DFT results

## hydroxylated bixbyite In2O3(111), with 3.4 bridging OH per nm², In atom (in C2H6In; bonded to 2 C, and to 2 O of the surface) of the adsorbed product of the step O-H* + InMe3 → O-InMe2* + CH4, coverage 0.56 per nm²
HSE06 ΔSCF on r2SCAN+rVV10 geometries results
remark: its lab check passed, but had no case like this; its calibration, in a metal, may not carry over; the product may have lower forms
In 3d5/2 BE (vs. E_vac of the adsorbate-free surface, one-point calibration to experiment): 448.77 eV

## 4H-SiC(0001), with one OH on each top Si atom, ordered monolayer of the silanetriol C11H24O3Si (O-H* + R-Si(OH)3 → O-Si(OH)2R* + H2O, R = undec-10-enyl), areal density 4.07 nm⁻², 1-molecule supercell
optB88-vdW on rev-vdW-DF2 geometries results
remark: this kind of calculation missed its lab check; on the hexagonally stacked one of this polytype's two terraces; such changes were mostly too negative; the silanes aren't cross-linked; the uncoated slab has two close forms, which differ in work function
surface-dipole contribution to the work function change on coating (vacuum-level step, no band bending): 1.23 eV

## amorphous In-Ga mixed oxide with a molar In-to-Ga ratio of 1:5, O atom (bonded to 3 Ga; 2.88 Å from the defect) at an O vacancy holding one H (charge -1; as H on metal; the missing O was bonded to 3 Ga; nearest metals Ga at 1.4 Å, Ga at 1.9 Å, Ga at 2.0 Å, Ga at 3.2 Å and Ga at 3.5 Å)
DFT (r2SCAN) results
remark: not checked against measurements; a learned potential made the glass; metals trap two of the electrons, and in HSE06 such forms are almost never as stable as charge +1; without the cell's charged background, about 0.2 eV higher per unit of positive charge; with the core hole its sign may differ
initial-state O 1s core-level binding energy shift relative to the O average in the defect-free film: 0.18 eV
initial-state contribution to the O 1s binding energy shift, referenced to the same atom with no defect present: 0.10 eV

## amorphous In-Zn mixed oxide with a molar In-to-Zn ratio of 1:1, O atom (bonded to 2 In and 2 Zn; 3.09 Å from the defect) at an O vacancy holding one H (charge -1; as H on metal; the missing O was bonded to 1 In and 2 Zn; nearest metals Zn at 1.7 Å, In at 1.9 Å, Zn at 2.0 Å, Zn at 3.1 Å and Zn at 3.4 Å)
DFT (r2SCAN) results
remark: not checked against measurements; a learned potential made the glass; it may ionize in a larger cell; metals trap two of the electrons, and in HSE06 such forms are almost never as stable as charge +1; without the cell's charged background, about 0.2 eV higher per unit of positive charge; with the core hole its sign may differ
initial-state O 1s core-level binding energy shift relative to the O average in the defect-free film: 0.21 eV
initial-state contribution to the O 1s binding energy shift, referenced to the same atom with no defect present: 0.04 eV

## reaction Ru(chd)(CO)3* + O* → Ru(CO)3* + cyclo[CH(O)CH2CH2CHCHCH]* on Ru(10-15) precovered with 5.9 O per nm², 1.69 nm² cell, chd: 1,3-cyclohexadiene
harmonic transition-state theory on RPBE//rev-vdW-DF2 results
remark: a ligand is bound by another atom than usual; the layer rearranges into a higher form than its reference, and a lower one may exist; an adsorbed state may be short-lived; the barrier may be far too high, as the path may not begin at the reactant's lowest pose; the search may have missed a lower arrangement of the layer; only an estimate, as no saddle converged; may be too fast, as any rise to the separated fragments isn't counted
log10 of the forward rate coefficient in s⁻¹ per surface site at 200 °C, for unit coverages of the reactants: -5.6
log10 of the forward rate coefficient in s⁻¹ per surface site at 300 °C, for unit coverages of the reactants: -2.1
log10 of the forward rate coefficient in s⁻¹ per surface site at 400 °C, for unit coverages of the reactants: 0.3

## copper (space group Fm3̄m, No. 225), brittle cleavage along a (100) sheet of As solutes occupying Cu lattice sites, 3.92 As atoms/nm² (1 per 4 primitive surface cells), charge-neutral supercell, cleaved between atomic layers 1.79 Å apart
RPBE on rescaled r2SCAN geometries results
remark: not checked against measurements
relaxed cleavage energy (sum over both faces): 1.928 J/m²

## Al₃InP₄ (space group P4̄3m, No. 215), point defect Ruᵢ, alloy with ordered site occupancies
hybrid DFT (HSE06) results
nearest-neighbour Ru–Al distance, charge state +2: 2.55 angstrom
nearest-neighbour Ru–Al distance, charge state +1: 2.51 angstrom
nearest-neighbour Ru–Al distance, charge state 0: 2.47 angstrom
nearest-neighbour Ru–P distance, charge state -1: 2.46 angstrom
nearest-neighbour Ru–P distance, charge state -2: 2.54 angstrom

## amorphous In-Ga mixed oxide with a molar In-to-Ga ratio of 1:1, Ga atom (with a share of the trapped electrons; neighbours O at 1.91, 1.95 and 2.02 Å; nearest metal In at 2.67 Å; 4.46 Å from the defect) at interstitial H (charge -1; as a hydroxyl; nearest metals Ga at 2.3 Å, Ga at 2.5 Å, In at 2.5 Å, In at 3.2 Å and In at 3.2 Å)
r2SCAN ΔSCF results
remark: not checked against measurements; a learned potential made the glass; metals trap two of the electrons, and in HSE06 such forms are almost never as stable as charge +1; includes a lasting rearrangement of the glass; without the cell's charged background, about 0.2 eV higher per unit of positive charge
XPS chemical shift ΔEb of the Ga 2p level relative to its mean in the defect-free film: -0.48 eV

## amorphous In-Ga-Zn-O (In:Ga:Zn = 2:3:1), O atom (bonded to 1 In, 1 Ga and 1 Zn; 2.73 Å from the defect) at an O vacancy (charge +2; the missing O was bonded to 2 In and 1 Ga; nearest metals In at 1.7 Å, Ga at 2.1 Å, In at 2.5 Å, Ga at 2.8 Å and Zn at 3.0 Å)
HSE06 on r2SCAN geometries results
remark: such values missed their lab check; a learned potential made the glass; includes a lasting rearrangement of the glass
¹⁷O QCC (C_Q): 6.21 MHz

## Cl transport along the symmetric Σ13 (431)[1̄11] tilt grain boundary in bcc Mo
DFT (PBEsol) results
remark: the same calculation in r2SCAN missed its lab check
[1̄11] diffusion activation energy, migration plus any defect formation: 0.76 eV
[25̄7] diffusion activation energy, migration plus any defect formation: 2.47 eV
activation energy difference relative to bulk diffusion, along the easiest direction: -2.41 eV
Qgb − Qv + E_seg (minimum over directions, E_seg < 0 for segregation): -3.91 eV

## pristine Rh(111), Cl atom (bonded to P; one of 2 alike) of intact adsorbed PCl3, at a coverage of 1.01/nm²
r2SCAN+rVV10 results
remark: at best metastable, as a reacted form is lower
interatomic distance between bonded Cl and P atoms: 2.05 angstrom
height z (z = 0 at the top heavy atom of the adsorbate-free surface): 3.4 angstrom

## NH₂/H-terminated GaN(101̄0) (one NH₂ per surface Ga, one H per surface N), etch step *Ga + *NH2 + HF(g) + H2O(g) → *Ga-F + H2O(g) + NH3(g) (HF turning NH2 into NH3, with H2O as the proton's relay), supercell cross-section 0.99 nm²
r2SCAN+rVV10 results
zero-point correction to the activation barrier (from an intermediate): 0.02 eV
change in zero-point energy from the separated reactants to the transition state: 0.27 eV
change in zero-point energy on co-adsorption of the two molecules before they react: 0.17 eV
zero-point energy correction to the reaction energy from separated reactants to separated products: 0.03 eV